DFT results

## Ba4F17La3 (space group P1, #1), interstitial F, at the chemical potential limit most favorable to the defect
r2SCAN with HSE06 band edges results
ΔE_f(q = 0) with the Fermi energy at the VBM: 0.86 eV
ΔE_f(q = -1) with the Fermi energy at the VBM: 1.93 eV

## AgGaMg2S4 (space group I-42m, #121), N substitutional on S
r2SCAN with HSE06 band edges results
remark: further charges may be stable
zero-phonon transition energy for electron capture by the q = 0 defect: 2.16 eV
Franck–Condon relaxation energy on electron trapping by the 0 charge state: 0.37 eV
mean phonon energy ħω for electron capture at q = 0: 43 meV
Huang–Rhys factor (lower bound) for electron capture in the 0 charge state: 8.8
classical CC-diagram barrier to nonradiative electron trapping by a defect of charge 0: 2.15 eV
PL peak position for radiative electron capture by the 0 charge state: 1.79 eV

## scheelite-type calcium molybdenum oxide (space group I4_1/a, #88), interstitial Mo
r2SCAN with HSE06 band edges results
remark: further charges may be stable
ε(+4/+3) − E_v: 1.44 eV
E_c − ε(+4/+3): 3.45 eV
ε(+3/+2) − E_v: 2.05 eV
E_c − ε(+3/+2): 2.83 eV
ε(+2/+1) − E_v: 3.04 eV
E_c − ε(+2/+1): 1.85 eV

## LaO9Ta3 (space group C2/m, #12), interstitial La, at the chemical potential limit most favorable to the defect
r2SCAN with HSE06 band edges results
remark: further charges may be stable; Its formation energy is below zero at every Fermi level, so either the crystal takes up this defect in bulk, or a competing phase that would limit it isn't listed
ΔE_f(q = +3) with the Fermi energy at the VBM: -12.16 eV
ΔE_f(q = +2) with the Fermi energy at the VBM: -8.38 eV
ΔE_f(q = +1) with the Fermi energy at the VBM: -4.59 eV
ΔE_f(q = 0) with the Fermi energy at the VBM: -0.80 eV

## ZnAl10O16 (space group R3m), interstitial Zn
r2SCAN with HSE06 band edges results
remark: further charges may be stable
ε(+2/0) − E_v: 6.14 eV
E_c − ε(+2/0): 0.26 eV

## zinc diselenite (space group Pbcn, #60), interstitial Zn, reservoirs: phases into which the host would decompose
r2SCAN with HSE06 band edges results
remark: further charges may be stable
ΔE_f(q = +2) with the Fermi energy at the VBM: -0.84 eV
ΔE_f(q = +1) with the Fermi energy at the VBM: 1.30 eV
ΔE_f(q = 0) with the Fermi energy at the VBM: 3.42 eV

## thorium nitride iodide (space group P4/nmm, #129), C substitutional on N
r2SCAN+rVV10 with HSE06 band edges results
remark: further charges may be stable
zero-phonon transition energy for electron capture by the q = 0 defect: 2.44 eV
Franck–Condon relaxation energy on electron trapping by the 0 charge state: 0.47 eV
mean phonon energy ħω for electron capture at q = 0: 46 meV
Huang–Rhys factor (lower bound) for electron capture in the 0 charge state: 10.2
classical CC-diagram barrier to nonradiative electron trapping by a defect of charge 0: 2.06 eV
PL peak position for radiative electron capture by the 0 charge state: 1.97 eV

## V3Co (space group Pm-3n), (100) surface, ending in V2Co over V
r²SCAN results
workfunction: 4.62 eV

## Mg2AgSn (space group P4/mmm), (100) surface, ending in 2 Mg over AgSn and, on the other side, ending in AgSn over 2 Mg
r²SCAN results
average surface formation energy: 0.82 J m-2
average isotropic surface stress (positive = tensile): 0.8 N/m

## (010)-oriented IrMgP surface (space group P2_1/c, #14), IrMgP-terminated, with IrMgP beneath
r²SCAN results
workfunction: 4.12 eV

## monoclinic hafnium dioxide, Sc substitutional on Hf next to a F substitutional on O
r²SCAN results
E_b for F_O⁺¹ + Sc_Hf⁻¹ ⇌ (F_O-Sc_Hf)⁰ (> 0 is attractive): 0.52 eV

## Ba3BrInSe4 (space group I4/mcm, #140), In vacancy, at the chemical potential limit most favorable to the defect
r2SCAN+rVV10 with HSE06 band edges results
ΔE_f(q = +3) with the Fermi energy at the VBM: -0.17 eV
ΔE_f(q = +2) with the Fermi energy at the VBM: 0.50 eV
ΔE_f(q = +1) with the Fermi energy at the VBM: 0.88 eV
ΔE_f(q = 0) with the Fermi energy at the VBM: 2.26 eV
ΔE_f(q = -1) with the Fermi energy at the VBM: 3.27 eV
ΔE_f(q = -2) with the Fermi energy at the VBM: 4.96 eV

## 4H-SiC (space group P63mc), N on C's site next to S on C's site
r²SCAN results
E_rel (lowest found at r = 4.35 Å, q = +3, zero at the nearest pair): -0.30 eV
E_rel (lowest found at r = 4.36 Å, q = +3, zero at the nearest pair): -0.29 eV

## (100)-oriented cotunnite-type europium dichloride surface, Cl-terminated, with Cl and 2 Eu beneath, from the bulk band edges
HSE results
electron affinity χ: 2.32 eV

## (100)-oriented O7SrV3 surface (space group Pnma, #62), terminated by 2 O, with O beneath, from the bulk band edges
HSE results
ionization potential: 6.25 eV

## oxyvanite (trivanadium pentoxide), (10-1)-oriented surface, O-terminated, with V beneath
r²SCAN results
workfunction: 4.13 eV